Simulation summary

According to MACE-MPA-0 (machine-learned potential), Al2Au2YSr (space group Pmn21) has a bulk modulus of 62 GPa.